Computed values

compound & symmetry & system & method & remark & result & measured \\
\hline
InNbO₃ & R3m, No. 160 & - & r2SCAN+D3(BJ) & - & computed bandgap 0.65 eV & - \\
Y₃Hf₂ZrP₆ & C2/m, No. 12 & - & PET-MAD-S 1.6 (machine-learned potential) & - & bulk modulus K 106 GPa & - \\
Li2SnGeSe2S2 & Cm & - & HSE06 & - & volumetric mass density 3.833 g/cc; nearest-neighbor distance averaged over all atoms 2.389 Å; unit-cell parameter a 8.377 Å; b-axis length 9.534 Å; cell length c 6.002 Å; lattice parameter β (conventional cell) 129.4 deg & - \\
GaB4As5 & Cm & - & LDA & - & computed min. direct gap 0.652 eV & - \\
Ta₂WTi₃ & Amm2, No. 38 & - & r2SCAN & - & N(E) within ~0.2 eV of EF 1.263 states/eV per atom; Drude ħω_p (rms average over x, y and z) 4.642 eV; orientationally averaged ρλ figure of merit 8.534 10⁻¹⁶ Ω m² & - \\
Be₂Au & Fd3̄m, No. 227 & at the lattice parameters of Be₂Cu & N12 & - & N(E) within ~0.2 eV of EF 0.105 states/eV per atom; Drude ħω_p (rms average over x, y and z) 5.890 eV; orientationally averaged ρλ figure of merit 15.69 10⁻¹⁶ Ω m² & - \\
RuPtO₄ & Cmmm, No. 65 & +2.4% (001) biaxial strain, out-of-plane dimension fixed & r2SCAN & without LO-TO splitting & highest-frequency Γ mode without LO–TO splitting 661 cm⁻¹ & - \\
ZnCd3STe3 & R3m & - & TM & - & hole effective mass (harmonic mean over directions) 0.202 m₀ & - \\
MgZn₃Se₂Te₂ & P3m1, No. 156 & - & r2SCAN & without LO-TO splitting & highest-frequency Γ mode without LO–TO splitting 324 cm⁻¹ & - \\
TeO₂ & P2₁2₁2₁, No. 19 & - & PBEsol & - & isotropic shear modulus μ (Hill approximation) 28.38 GPa; VRH Young's modulus 61.85 GPa; νH 0.090; polycrystalline P-wave velocity 3.263 km/s; S-wave velocity of the polycrystalline material 2.190 km/s & TeO2 (P41212): Young's modulus 45 GPa, transverse speed of sound 0.617 km/s (slow shear wave); TeO2 (paratellurite, P41212): shear modulus 19 GPa (298 K, isotropic average); TeO2 (tetragonal, P41212): Poisson's ratio 0.314 (298 K, Hill average from single-crystal constants, ultrasonic pulse), longitudinal speed of sound 3.472 km/s (293 K, Hill average from single-crystal constants, ultrasonic pulse) \\
LuAlNb2O8 & Cm & - & SevenNet-l3i5 (machine-learned potential) & - & atomic volume 13.8 Å³ per atom & - \\
SrMg₅ & P6/mmm, No. 191 & - & MACE-MPA-0 (machine-learned potential) & without LO-TO splitting & highest-frequency Γ mode without LO–TO splitting 230 cm⁻¹ & - \\
BaTiO3 & Amm2 & +4.5% shear strain between [010] and [001] & LDA+U & doubtful: the cell may not be fully relaxed & average ε∞ 5.539 & unstrained BaTiO3 (P4mm): electronic permittivity 5.4 \\
BeZn₃SeTe₃ & Amm2, No. 38 & - & r2SCAN & - & formation energy from the elements -0.60 eV atom⁻¹ & - \\
PtSi2 & Pnnm & - & LDA & - & N(E) within ~0.2 eV of EF 0.326 states/eV per atom & - \\
ZrZnAg & I4mm & - & PET-OMAD-S (machine-learned potential) & - & bulk modulus K 106 GPa & - \\